Formula & Symmetry & Functional & Net magnetic moment [μB per atom] \\
\hline
Pd8Pt2Cu & C2/m & DFT (r2SCAN) & 0.22 \\
ordered K0.5Na0.5FeCl3 & C2/c & r2SCAN+U+rVV10 & 0.00 \\
EuNiN & P42/mmc & DFT (r2SCAN) & 2.00 \\
GdAg3Te3 & R-3 & r2SCAN+rVV10 & 0.00 \\
HfZrMnCu & F-43m & DFT (r2SCAN) & 0.00 \\
Ni2RuPt3 & Cmmm & DFT (r2SCAN) & 0.54 \\
WMnIr6 & P-6m2 & DFT (r2SCAN) & 0.00 \\
Ti6CSb2 & I4/mmm & DFT (r2SCAN) & 0.00 \\
NaY2US6 & R3 & r2SCAN+rVV10 & 0.10 \\
BaOsO3 & Pm-3m & DFT (r2SCAN) & 0.00 \\
U3Fe2C5 & I4/mmm & DFT (r2SCAN) & 0.12 \\
CeS2 & P21/c & DFT (r2SCAN) & 0.33 \\
Nb5V2 & I4/mmm & DFT (r2SCAN) & 0.00 \\
PuTc4As2 & Cmmm & DFT (r2SCAN) & 0.00 \\
La5Co2Zn & I4/mcm & DFT (r2SCAN) & 0.00 \\
Ba2NiF6 & I4/mmm & r2SCAN+U & 0.00 \\